Simulation summary

r²SCAN with semicore states run on amorphous indium zinc oxide with an atomic In:Zn ratio of 5:1, O atom (bonded to 3 In at 2.08 to 2.10 Å) (the higher in coupling of 2 such), quenched, defect-free, sample ID 3 (remark: such values missed their lab check; a learned potential made the glass; the sign means little, as η is near 1) finished: nuclear quadrupole coupling constant C_Q of ¹⁷O = 2.74 MHz
LAK on r²SCAN geometries run on amorphous In-Ga-Zn oxide (In:Ga:Zn = 2:3:1), O atom (neighbours Ga at 1.84 Å (which has 4 O), In at 2.17 Å (5 O), In at 2.44 Å (6 O), In at 2.49 Å (5 O); 2.49 Å from the defect) at an O vacancy with one H 2.1 Å away (charge -1; as H on metal; the missing O was bonded to 1 In and 2 Ga; the metals nearest to the vacant site are Ga at 1.6 Å, Ga at 1.6 Å, In at 2.3 Å, Ga at 3.5 Å and Ga at 3.8 Å) (remark: such values missed their lab check; a learned potential made the glass; metals trap two of the electrons, and in HSE06 such forms are almost never as stable as charge +1) finished: nuclear quadrupole coupling constant C_Q of ¹⁷O = 2.94 MHz, quadrupolar asymmetry parameter ηQ = 0.65
r²SCAN with semicore states run on amorphous InGaZnO_x (In/Ga/Zn molar ratio 1/2/1), O atom (bonded to 1 In, 1 Ga and 2 Zn at 1.88 to 2.32 Å) (the higher in coupling of 2 such), quenched, defect-free, sample ID 5 (remark: such values missed their lab check; a learned potential made the glass) finished: nuclear quadrupole coupling constant C_Q of ¹⁷O = -2.05 MHz
r²SCAN with semicore states run on amorphous indium gallium oxide with an atomic In:Ga ratio of 1:1, O atom (bonded to 1 In and 2 Ga at 1.83 to 2.20 Å), quenched, defect-free, sample ID 5 (remark: such values missed their lab check; a learned potential made the glass) finished: nuclear quadrupole coupling constant C_Q of ¹⁷O = 4.89 MHz